Calculated properties

Co8MnY3 [R3m]; r²SCAN; electrons per atom (filled shells, Y 4d) 2.5; band centre from the Fermi level (filled shells, Y 4d) -2.55 eV; electrons per atom (filled shells, Mn 3d) 5.5; band centre from the Fermi level (filled shells, Mn 3d) -2.93 eV; electrons per atom (filled shells, Co 3d) 7.8; band centre from the Fermi level (filled shells, Co 3d) -2.46 eV
GaAuTi2 [P4/mmm]; r²SCAN; electrons per atom (filled shells, Ga 4p) 2.5; band centre from the Fermi level (filled shells, Ga 4p) -3.29 eV
HfTi2Ga4 [I4/mmm]; r²SCAN; electrons per atom (filled shells, Ga 4p) 2.3; band centre from the Fermi level (filled shells, Ga 4p) -3.33 eV
PTeSe3 [P21/c]; r2SCAN+rVV10; electrons per atom (filled shells, P 3p) 3.0; electrons per atom (filled shells, Te 5s) 1.9; band centre from the valence band top (filled shells, Te 5s) -10.96 eV; electrons per atom (filled shells, Te 5p) 3.8; band centre from the valence band top (filled shells, Te 5p) -2.84 eV; electrons per atom (filled shells, Se 4p) 4.3